r2SCAN meta-GGA predicts that an O atom (bonded to 3 In and 1 Zn; 2.80 Å from the defect) at an O vacancy with one H 3.7 Å away (charge -1; as H on metal; the missing O was bonded to 1 In and 2 Zn; the metals nearest to the vacant site are Zn at 1.7 Å, In at 1.8 Å, Zn at 1.8 Å, Zn at 3.0 Å and In at 3.4 Å) in amorphous ternary oxide containing indium and zinc in a mole ratio of 2 to 1 (remark: not checked against measurements; a learned potential made the glass; it may ionize in a larger cell; metals trap two of the electrons, and in HSE06 such forms are almost never as stable as charge +1; without the cell's charged background, about 0.2 eV higher per unit of positive charge; with the core hole its sign may differ) has an initial-state O 1s binding energy relative to the average for oxygen in the defect-free film of 0.37 eV and an initial-state O 1s core-level binding energy shift relative to the same atom in the defect-free structure of 0.13 eV.